DFT results

optB88-vdW//rev-vdW-DF2 run on the reaction H2* → 2 H* on Ir(111) precovered with 7.8 NH per nm², 1.03 nm² cell (remark: the same calculation in rev-vdW-DF2 missed its lab check on clean surfaces' barriers; the layer rearranges into a lower form than its reference; the layer has a lower arrangement that the search missed; the barrier may be too high, as the path starts above the reactants' lowest state; counts from the reactant's rearranged layer; the top may be too high, as its layer is in a higher form than the reactant's; the saddle is mainly another motion than the bond's breaking) finished: activation barrier from the adsorbed reactant = 0.68 eV
r²SCAN+rVV10//rev-vdW-DF2 run on reaction AlH2(acac)* → AlH(acac)* + H* on Al/Ru-terminated RuAl(110), acac: acetylacetonate (remark: the same calculation in rev-vdW-DF2 missed its lab check; the slab's lower magnetic state isn't used; the top lies below the separated reactants or products) finished: activation barrier from the adsorbed reactant = 0.05 eV, energy of the transition state relative to the gas-phase reactant = -4.19 eV